Computed values

Task: estimate the TM result for a (11-20) slab of InAuZr in P63mc (4.6 Å film).
Answer: DOS within ~0.2 eV of EF 1.085 states/eV per atom

Task: estimate the MS2 result for a (11-20) slab of BaKSb in P63/mmc (6.0 Å film).
Answer: E_vac − E_CBM 2.16 eV

Task: estimate the r²SCAN+SOC result for the (0001) surface of Rh3Ga2Al2 in R-3m (20.2 Å film).
Answer: DOS within ~0.2 eV of EF 0.459 states/eV per atom

Q: What does r²SCAN+D3(BJ) give for the (100) surface of Sr2CuGe2O7 in P-421m (8.3 Å film)?
A: The E_vac − E_CBM is 3.71 eV.

Q: What does DFT (PBEsol) give for magnesium replacing zirconium in Zr2Si (dizirconium silicide) in I4/mcm (1 in 16)?
A: The substitutional energy is 1.74 eV.

Task: estimate the DFT-LDA result for Ga substituting for B (9-fold site) in V2MoB4 in Immm (1 in 20) (remark: doubtful: it includes the strain energy of another functional's geometry).
Answer: substitutional energy 3.24 eV

Task: estimate the r²SCAN+rVV10 result for a 2D slab of VMoSe2Te2 in Pm (2 layers).
Answer: energy of cleavage 0.37 J/m²

Task: estimate the DFT (PBEsol) result for Pt3B2 in R-3c.
Answer: heat of formation -0.24 eV atom⁻¹